DFT results

At the DFT (PBEsol) level, monolayer NbOCl2 in the NbOI2 structure (at +2% strain along the metal-oxygen chain axis with the other axis held, in a form with no polar shift, on the polar form's lattice) (remark: not checked against measurements) shows an energy change on going from the polar form to this one of 153.89 meV per 8-atom cell.